RPBE ΔSCF on r²SCAN+rVV10 geometries run on clean (100) surface of TiN, surface N atom (bonded to 5 Ti, and to In of the adsorbate; 0.1 Å below the adsorbate-free surface's top heavy atom) beside the adsorbed product of the step InMe3 → InMe2* + Me*, at a coverage of 0.86/nm² (remark: its lab check passed, but had no case like this; the product may have lower forms) finished: binding energy of the N 1s photoemission line (zero at the Fermi level, calibrated using one measured line) = 396.90 eV, EB(N 1s) − EB(substrate N 1s) = -0.32 eV
r²SCAN ΔSCF on r²SCAN+rVV10 geometries run on hydroxyl-covered anatase TiO2(001) with a terminal OH density of 4.7 × 10¹⁴ cm⁻², N atom (in C6H18N3Zr; bonded to 2 C and Zr, and to Ti of the surface; one of 2 alike) of the adsorbed product of the step O-H* + Zr(NMe2)4 → O-Zr(NMe2)3* + HNMe2, at a coverage of 0.78/nm² (remark: its lab check passed, but had no case like this; the real surface's full reconstruction is left out; the product may have lower forms) finished: N 1s binding energy (referenced to the vacuum level of the adsorbate-free surface, calibrated to one measured line) = 403.44 eV